{"compound": "imidazole adsorbed on amorphous SiO2 with 4.1 F per nm²", "system": "coverage 0.69 per nm², intact", "method": "r2SCAN+rVV10", "remark": "distant slab atoms move, so it may depend on the cell's size; one small patch, and a learned potential made the glass; the surface is metastable, as it has a lower form", "energy cost of deforming the surface to its adsorbed geometry [eV]": 2.33, "ΔE_def of the adsorbate [eV]": 0.07, "interaction energy between the deformed adsorbate and the deformed surface [eV]": -3.57, "nonlocal vdW term of the adsorption energy [eV]": -0.37}